| compound | space group | case | functional | remark | result |
|---|---|---|---|---|---|
| ordered inverse spinel SnZn₂O₄ | P4₁22, tetragonal | Sb at the Zn position (Sb(Zn)), 4c Wyckoff site, 4 O neighbors, mean distance 1.99 Å | r²SCAN | - | Q_Bader(Sb), q = +3 2.89 e; Q_Bader(Sb), q = +2 2.43 e; Q_Bader(Sb), q = +1 2.04 e |
| gaseous RuCl2(CO) | - | name: carbonyldichlororuthenium | ωB97M-V//ωB97X-D3(BJ) | the singlet is spin-contaminated, so the true gap may differ much | relative electronic energy of the singlet (triplet = 0) 0.25 eV |
| initially bare Cu(110), after adsorbing 11.2 Cl per nm² | - | reaction Cl(g) → Cl(surface), 0.72 nm² cell | rev-vdW-DF2//r2SCAN+rVV10 | r2SCAN+rVV10 missed its lab check; a rebuilt layer, which a real surface needn't reach | avg. reaction energy, zero to current coverage -3.10 eV |
| tetragonal (P42/nmc) phase of Hf₀.₅Zr₀.₅O₂ doped with Al on 6.25% of cation sites, with 1.56% of the O sites vacant for charge compensation | - | zero external stress, random alloy modelled by one Hf₁₅Zr₁₅Al₂O₆₃ SQS | r²SCAN | the same calculation in r2SCAN+rVV10 missed its lab check; the tetragonal cell has distorted in this method | energy relative to the polar orthorhombic Pca2_1 phase 13.9 meV per formula unit |
| gaseous OsO2Cl | - | name: chlorodioxoosmium | B2GP-PLYP-D3(BJ)//ωB97X-D3(BJ) | not checked against measurements | IE_v 9.74 eV; adiabatic IP 9.65 eV; EA_vert 2.43 eV; EA_ad 2.66 eV; VDE (anion) 2.79 eV |
| the gas-phase protolysis SiH2Cl2 + (CH3)2NNH2 → SiH2ClNHN(CH3)2 + HCl | - | - | transition-state theory with Eckart tunneling on ωB97M-V//ωB97X-D3(BJ) | this method missed its lab check on rates | log10 of the fraction of collisions leading to reaction at 100 °C (high-pressure limit) -10.5; log10 of the fraction of collisions leading to reaction at 200 °C (high-pressure limit) -9.5; log10 of the fraction of collisions leading to reaction at 300 °C (high-pressure limit) -8.9; log10 of the fraction of collisions leading to reaction at 400 °C (high-pressure limit) -8.4 |
| Rh(111) with one atom added on the surface | - | reaction Rh(hfac)* → Rh(hfac)(g) at the added Rh atom (originally bonded to 3 Rh), 1.55 nm² surface cell | r2SCAN+rVV10 | not checked against measurements; a structure isn't fully relaxed; another spin state is close in energy; r2SCAN+rVV10's magnetism here may be an artefact | etch product desorption energy 4.49 eV |
| H₂O on the Si(100)-(2×1):H surface, one H on every dimer atom | - | intact molecule, surface coverage 0.85 nm^-2 | HSE06-D3//r2SCAN+rVV10 | not checked against measurements | E_ads (negative for stable adsorption) -0.23 eV |
| clean Si(001)-(2×1) with a subsurface C atom under the reaction site | - | reaction Si2H6(g) → Si2H5* + H* (dissociative adsorption) at the two atoms of one dimer (bare Si and bare Si), 2.36 nm² surface cell | HSE06-D3(BJ)//r2SCAN+rVV10 | not checked against measurements | binding energy before reaction (negative if bound) -0.79 eV; reaction energy with the separated reactants as the zero of energy, to the product -2.71 eV |
| coincidence interface of Rh(111) with Si-terminated 3C-SiC(111) | - | 4:3 coincidence cell, rotation angle 30°, SiC strained by 0.7% and 0.7% | r2SCAN+rVV10 | the same calculation in r2SCAN missed its lab check; an idealized interface; its electronic or magnetic state is unsure | work of adhesion 4.98 J m⁻² |
| Ge(100)-(2×1), with one H on each dimer atom | - | etch step (*Ge)2(*GeH)GeH + HF(g) + H2O(g) → (*Ge)(*GeH)GeHF + *GeH + H2O(g) (HF breaking the Ge-Ge back bond, with H2O as the proton's relay), 1.28 nm² cell | transition-state theory on HSE06-D3(BJ)//r2SCAN+rVV10 with a ωB97M-V cluster correction | r2SCAN+rVV10 missed its lab check on barriers | log₁₀ of the surface reaction rate constant k (s⁻¹) from the adsorbed state at 25 °C -20.2; log₁₀ of the surface reaction rate constant k (s⁻¹) from the adsorbed state at 250 °C -6.4; log₁₀ of the surface reaction rate constant k (s⁻¹) from the adsorbed state at 600 °C 0.9 |
| neutral O atom interacting with a neutral Co atom in vacuum | - | lowest state found, φ defined by V(r) = (Z_1Z_2e²/4πε_0r)φ(r) | scalar-relativistic r2SCAN | not checked against measurements | interatomic screening function at 0.125 Å separation 0.420; interatomic screening function at 0.15 Å separation 0.365; interatomic screening function at 0.2 Å separation 0.276; interatomic screening function at 0.25 Å separation 0.213; interatomic screening function at 0.3 Å separation 0.169; interatomic screening function at 0.35 Å separation 0.138 |
| amorphous In-Ga-Zn oxide (In:Ga:Zn = 1:3:2) | - | O atom (bonded to 1 In, 1 Ga and 1 Zn; 3.62 Å from the defect) at interstitial H (charge -1; as a hydroxyl; nearest metals Ga at 2.4 Å, Zn at 2.7 Å, Ga at 2.9 Å, In at 3.1 Å and In at 3.2 Å) | r²SCAN | not checked against measurements; a learned potential made the glass; metals trap two of the electrons, and in HSE06 such forms are almost never as stable as charge +1; includes a lasting rearrangement of the glass; without the cell's charged background, about 0.2 eV higher per unit of positive charge; with the core hole its sign may differ | ΔE_B(O 1s, initial state) with respect to the pristine-film O average 0.26 eV; initial-state chemical shift of the O 1s XPS binding energy from the same atom's defect-free value 0.01 eV |
| [Cu(C₆H₄N₃)(H₂O)] in aqueous solution | - | linear, singlet, ligand bound by 1 ring N; ligand, in any protonation state: benzotriazole | B3LYP-D4/C-PCM with no outer waters | - | bond length d(Cu–N) to the ligand's ring donor atom 1.868 Å; Cu–O(water) bond distance 1.922 Å |
| bare W(100) | - | one impact of a neutral 8 eV He atom, incident along the normal, on a line that passes 1.21 Å from W at the top and 1.58 Å from W at the top, slab at 0 K, at the moment of the greatest force on the projectile | RPBE on r2SCAN geometries | not checked against measurements; one trajectory, not a mean | relative potential energy (reference: substrate at rest, projectile far from the surface) 7.69 eV |
| hydroxylated monoclinic HfO2(-111), with 2.3 terminal OH and 2.3 bridging OH per nm² | - | N atom (in C6H16HfN2; bonded to 2 C and Hf) of the adsorbed product of the step O-H* + O-Hf(NEtMe)3* → (O)2Hf(NEtMe)2* + HNEtMe (earlier: Hf(NEtMe)4 binds at O-H and loses NEtMe as HNEtMe), coverage 0.76 per nm² | HSE06 ΔSCF on r2SCAN+rVV10 geometries | not checked against measurements; the product may have lower forms | N 1s core-electron binding energy (CEBE) relative to that of N with 2 C and one Hf as bonded neighbors in the free TEMAH molecule -0.14 eV |
| bare Mo(110) surface | - | Ta atom (in C8H24N4Ta; bonded to 4 N, and to 2 Mo of the surface) of reacted Ta(NMe2)5 (split into C8H24N4Ta (on Mo) and C2H6N (on Mo)), 0.89 nm⁻² coverage | PBEsol ΔSCF on r2SCAN+rVV10 geometries | its lab check passed, but had no case like this; its calibration, in a metal, may not carry over; other products may be lower; less sure for a transition metal in a compound | binding energy E_b of the tantalum 4f7/2 level with respect to the Fermi energy after calibration to one experimental line 23.43 eV |
| the gas-phase oxidative addition RhCl(PF3)2 + NH3 → RhH(NH2)Cl(PF3)2 | - | - | PBE0-D3(BJ)//ωB97X-D3(BJ) | the same calculation in ωB97M-V missed its lab check on activation energies | enthalpy of the singlet transition state relative to the separated reactants at 298 K 44.9 kJ/mol |
| wurtzite AlN | P6₃mc, hexagonal | Sr at the Al position (Sr(Al)) | r2SCAN with HSE06 band edges + a polaron self-interaction correction | such peaks were too low in GaN; this method missed its lab check on levels | emission maximum assuming radiative electron capture by a center of charge 0 3.15 eV |
| amorphous In-Ga-Zn-O (In:Ga:Zn = 2:2:1) | - | Ga atom (bonded to 5 O; 3.50 Å from the defect) at interstitial H (charge -1; as H on metal; nearest metals In at 1.9 Å, In at 2.0 Å, Zn at 2.5 Å, Ga at 2.7 Å and Zn at 3.1 Å) | r²SCAN | such values missed their lab check; a learned potential made the glass; usually not the lowest form at this charge; includes a lasting rearrangement of the glass; the sign means little, as η is near 1 | ⁷¹Ga NMR quadrupolar coupling parameter C_Q 13.2 MHz; asymmetry parameter of the nuclear quadrupole interaction 0.95 |
| a shorted capacitor of polar (Pca21) Hf0.5Zr0.5O2 (111) between Ag(111) electrodes | - | 6 cation planes thick, ordered alloy, fcc Ag strained to fit the film, abrupt single-domain model, polarization counted from cubic fluorite | r2SCAN+rVV10 | not checked against measurements; the electrode is strained by up to 6.6%; an electrode reconstructed | zero-field OOP polarization of the mid-film geometry (ref. cubic fluorite) 24.5 μC cm⁻²; electric displacement field at the center of the film 22.3 μC cm⁻²; out-of-plane strain ε_zz in the middle of the film (vs. bulk at the same in-plane lattice constants) 0.1 % |
| W(CO)6 adsorbed on Si-terminated tetragonal WSi2(112) | - | - | RPBE//rev-vdW-DF2 | the same calculation in rev-vdW-DF2 missed its lab check | adsorption energy (negative values indicate binding) 0.83 eV; ΔE_form (ref. W(s), CH₄(g), H₂O(g), H₂(g)) 12.73 eV |
| amorphous InGaZnO₄ cooled from the melt at 3 K/ps | - | Zn atom (bonded to 4 O at 1.85 to 2.08 Å), pristine structure from quench run 5 | r²SCAN | such values missed their lab check; a learned potential made the glass | ⁶⁷Zn quadrupolar coupling constant C_Q -27.3 MHz; asymmetry parameter of the nuclear quadrupole interaction 0.70 |
| electron-attachment-induced fragmentation of vapor-phase FeCl₂(CO) into FeCl(CO)⁻ and neutral Cl | - | - | B2GP-PLYP-D3(BJ)//ωB97X-D3(BJ) | not checked against measurements | thermochemical threshold E_th(0 K) 2.31 eV |
| Ga₂O₃ in the amorphous state | - | Ga atom (with a share of the trapped electrons; neighbours O at 1.84, 1.89 and 1.94 Å; nearest metal Ga at 2.46 Å; 1.8 Å from the defect) at an O vacancy holding one H (charge -1; as H on metal; the missing O was bonded to 3 Ga; nearest metals Ga at 1.3 Å, Ga at 1.8 Å, Ga at 2.5 Å, Ga at 3.0 Å and Ga at 3.1 Å) | HSE06 ΔSCF on r2SCAN geometries | not checked against measurements; a learned potential made the glass; metals trap two of the electrons, and in HSE06 such forms are almost never as stable as charge +1; without the cell's charged background, about 0.2 eV higher per unit of positive charge | Ga 2p chemical shift in binding energy, referenced to the average of all Ga sites in the defect-free film -0.46 eV |
| gas-phase reaction NiCl2(OH2) → NiCl2 + H2O | - | - | PBE0-D3(BJ) | - | Ni-O bond length to the leaving ligand in the reactant 2.021 Å; total WMBO to the leaving ligand 0.23; relaxed force constant of the dissociating bond 103 N/m; total Bader charge of the departing ligand in the reactant complex 0.08 e; electronic bond dissociation energy without fragment relaxation 92 kJ/mol |
| amorphous In-Ga-Zn oxide (In:Ga:Zn = 3:1:2) | - | In atom (neighbours O at 1.99, 2.15, 2.16, 2.17 and 2.24 Å; nearest metal Ga at 2.98 Å), defect-free, quenched sample 1 | r²SCAN | not checked against measurements; a learned potential made the glass | ΔE_B(In 1s, initial state) with respect to the pristine-film In average 0.23 eV |
| Co | P6₃/mmc, hexagonal | unsupported (0001) film with a thickness of 1.78 nm, made, 9 monolayers | PBEsol | - | largest local magnetic moment on any atom 1.69 μ_B; lowest site magnetic moment (largest moment taken as positive) 1.56 μ_B; sum of local magnetic moments per 9-atom cell 14.44 μ_B |
| OH-terminated amorphous Al₂O₃ (7.2 OH nm⁻²) | - | reaction [CH3O3S]* + MoO2Cl2 → Cl* + [CH3O3S]MoO2Cl at a full inhibitor layer of methanesulfonic acid (bound by MeSO3H + OH* → CH3SO3* + H2O; 3.6 per nm²), less one molecule per cell,, supercell area 1.11 nm², p_gas = 10 Pa | transition-state theory on rev-vdW-DF2//r2SCAN+rVV10 | not checked against measurements; one patch of a glass that a learned potential made; the slab has a lower form; with estimated vibrations | log10 of the rate constant from the adsorbed state in s⁻¹ at 400 °C 0.4 |
| interstitial F at the coincidence interface of Al-terminated θ-CuAl2(001) with two sheets of graphene | - | one solute atom in 1.08 nm², cells matched 3:20 at the surfaces, in-plane twist 15°, graphene strains 3.5% and -0.4% | r2SCAN+rVV10 | not checked against measurements; an idealized interface, with no sites tried inside the graphene | free-surface segregation energy from an interstitial site in bulk CuAl2 (negative if bound) (solute on the graphene fracture surface) 2.27 eV |
| wurtzite Al₀.₇₅Sc₀.₂₅N co-doped with Zn (8.33% of cation sites) and Si (8.33% of cation sites) | - | σ = 0, Al₂₈Sc₁₂Si₄Zn₄N₄₈ SQS (one configuration), homogeneous P reversal, wurtzite → h-BN-like → inverted wurtzite | r2SCAN+rVV10 | - | transition-state cell volume normalised by the number of cation sites 21.33 Å^3; axial ratio c/a of the saddle-point configuration 1.278; theoretical electronic band gap (at the transition state) 2.08 eV |
| an isolated pair of neutral Ti and Ta atoms | - | lowest electronic state found, spin-unrestricted | scalar-relativistic ωB97M-V | unlike r2SCAN's | net unpaired electron count at an internuclear distance of 1.5 Å 3; net unpaired electron count at an internuclear distance of 1.6 Å 3; net unpaired electron count at an internuclear distance of 2 Å 1 |